DFT results

r2SCAN run on FeNi3 (I4/mmm) finished: mean density of states in a window of roughly ±0.2 eV centred on EF = 0.858 states/eV per atom, mean carrier speed at the Fermi energy = 2.835 10⁵ m/s, spin polarization near the Fermi level = -68.07 %, largest local spin magnetic moment μ_spin = 3.061 Bohr magnetons; vs observed: FeNi3 (Cu3Au type, Pm-3m): ordered moment 2.97 μB (for Fe, ordered, neutron diffraction)